third transition state in the aqueous cleavage of the Ge-H bond of GeH(GeH3)F-H (a cluster model of germanium) by OH⁻, 3 further explicit waters, etchant at 1 mol/L, associative path; at this point: H transfer; B3LYP-D4/C-PCM; d(Ge–H) for the bond to the leaving group: 3.366 Å; imaginary frequency (absolute value): 754 cm-1
second intermediate in the aqueous oxidation of the Ge-H bond of GeF3-H by H2O2, 3 further explicit waters, etchant at 1 mol/L, multistep oxidation; at this point: adduct; B3LYP-D4/C-PCM; d(Ge–H) for the bond to the leaving group: 1.528 Å
gaseous GeH3(NCO)⁺, doublet, cation of: (isocyanato)germane; ωB97X-D3(BJ); central atom–ligand distance d(Ge–H): 1.518 Å; germanium–nitrogen distance: 1.982 Å; θ_min(H–Ge–H): 117 deg; largest angle subtended at Ge by two H atoms: 119 deg; smallest angle between Ge–H and Ge–N bonds at the same Ge atom: 96 deg; θ_max(H–Ge–N): 101 deg
gaseous GeH2Br⁻, singlet, anion of: bromogermyl radical; ωB97X-D3(BJ); central atom–ligand distance d(Ge–H): 1.603 Å; germanium–bromine distance: 2.513 Å; smallest angle between Ge–Br and Ge–H bonds at the same Ge atom: 93 deg; θ_max(Br–Ge–H): 94 deg; angle subtended at Ge by two H atoms: 92 deg
gaseous GeH(OH)2⁺, singlet, cation of: hydridodihydroxogermanium; ωB97X-D3(BJ); central atom–ligand distance d(Ge–H): 1.509 Å; central atom–ligand distance d(Ge–O): 1.699 Å; smallest angle between Ge–H and Ge–O bonds at the same Ge atom: 118 deg; θ_max(H–Ge–O): 127 deg; angle subtended at Ge by two O atoms: 114 deg
first transition state in the aqueous cleavage of the Ge-H bond of Ge(GeH3)2F-H (a cluster model of germanium) by HF, 3 further explicit waters, etchant at 1 mol/L, associative path; at this point: Ge-F forms and 2 H transfers; B3LYP-D4/C-PCM; d(Ge–H) for the bond to the leaving group: 1.540 Å; imaginary frequency (absolute value): 409 cm-1; d(Ge–F) of the forming bond: 2.325 Å; angle between the forming bond and the leaving-group bond: 82 deg
transition state in the aqueous cleavage of the Ge-H bond of Ge(GeH3)2(OH)-H (a cluster model of germanium) by water, 3 further explicit waters, in pure water, direct path with no adduct; at this point: Ge-O forms, Ge-H breaks and 3 H transfers; B3LYP-D4/C-PCM; d(Ge–H) for the bond to the leaving group: 1.800 Å; imaginary frequency (absolute value): 620 cm-1; d(Ge–O) of the forming bond: 1.877 Å; angle between the forming bond and the leaving-group bond: 83 deg
gaseous GeHMe⁻, doublet, anion of: hydrido(methyl)germanium; ωB97X-D3(BJ); central atom–ligand distance d(Ge–H): 1.622 Å; germanium–carbon distance: 2.058 Å; angle C-Ge-H: 94 deg
second transition state in the aqueous oxidation of the Ge-H bond of Ge(SiH3)2(OH)-H (a cluster model of SiGe) by HO2⁻, 3 further explicit waters, etchant at 1 mol/L, multistep oxidation; at this point: H-O forms, Ge-H breaks and O-O breaks; B3LYP-D4/C-PCM; d(Ge–H) for the bond to the leaving group: 1.656 Å; imaginary frequency (absolute value): 861 cm-1
the second transition state in the aqueous cleavage of the Ge-H bond of Ge(OH)3-H by F⁻, 3 further explicit waters, etchant at 1 mol/L, associative path; at this point: Ge-H breaks; B3LYP-D4/C-PCM; d(Ge–H) for the bond to the leaving group: 2.847 Å; imaginary frequency (absolute value): 297 cm-1
activated complex in the gas-phase protolytic reaction between GeH4 and HCl that yields GeH3Cl and H2, singlet path; ωB97X-D3(BJ); length of the breaking Ge–H bond: 1.83 Å; Ge–H Mayer BO (bond being broken): 0.36; length of the breaking H–Cl bond: 1.77 Å; H–Cl Mayer BO (bond being broken): 0.26; bond-forming Ge···Cl distance: 2.63 Å; Mayer bond order between the bond-forming Ge and Cl atoms: 0.47
gaseous GeH2(C2H4)⁺, doublet, cation of: (ethylene)dihydridogermanium; ωB97X-D3(BJ); central atom–ligand distance d(Ge–H): 1.510 Å; shortest Ge–C bond length (central atom to ligand): 2.080 Å; center-to-ligand d_max(Ge–C): 2.086 Å; C2H4-Ge-H angle: 116 degrees; angle subtended at Ge by two H atoms: 127 deg
gaseous GeH2(PH3)⁺, doublet, cation of: dihydrido(phosphine)germanium; ωB97X-D3(BJ); central atom–ligand distance d(Ge–H): 1.528 Å; germanium–phosphorus distance: 2.356 Å; angle subtended at Ge by two H atoms: 118 deg; angle H-Ge-P: 104 deg
gaseous GeH3(NEt2)⁺, doublet, cation of: (diethylamino)germane; ωB97X-D3(BJ); central atom–ligand distance d(Ge–H): 1.522 Å; germanium–nitrogen distance: 1.948 Å; angle subtended at Ge by two H atoms: 115 deg; smallest angle between Ge–H and Ge–N bonds at the same Ge atom: 102 deg; θ_max(H–Ge–N): 104 deg
gaseous GeH2(C2H4), name: (ethylene)dihydridogermanium; ωB97X-D3(BJ); central atom–ligand distance d(Ge–H): 1.571 Å; shortest Ge–C bond length (central atom to ligand): 2.225 Å; center-to-ligand d_max(Ge–C): 2.444 Å; C2H4-Ge-H angle: 89 degrees; angle subtended at Ge by two H atoms: 98 deg
first intermediate in the aqueous cleavage of the Ge-H bond of Ge(SiH3)F2-H (a cluster model of SiGe) by HF2⁻, 3 further explicit waters, etchant at 1 mol/L, associative path; at this point: adduct; B3LYP-D4/C-PCM; d(Ge–H) for the bond to the leaving group: 1.531 Å